Calculated properties

| Formula | System | Functional | Remark | ⁷¹Ga quadrupolar coupling constant C_Q [MHz] |
|---|---|---|---|---|
| amorphous form of Ga2O3 | Ga atom (bonded to 4 O; 3.27 Å from the defect) at an O vacancy holding one H (charge -1; as H on metal; the missing O was bonded to 3 Ga; nearest metals Ga at 1.6 Å, Ga at 1.9 Å, Ga at 2.1 Å, Ga at 3.2 Å and Ga at 3.4 Å) | LAK on r2SCAN geometries | such values missed their lab check; a learned potential made the glass; metals trap two of the electrons | 9.4 |
| amorphous InGaO_x (In/Ga = 1/5) | Ga atom (bonded to 4 O; 3.88 Å from the defect) at interstitial H (charge -1; as H on metal; nearest metals Ga at 1.6 Å, Ga at 2.9 Å, In at 3.4 Å, In at 3.4 Å and Ga at 3.5 Å) | LAK on r2SCAN geometries | such values missed their lab check; a learned potential made the glass; usually not the lowest form at this charge | -16.1 |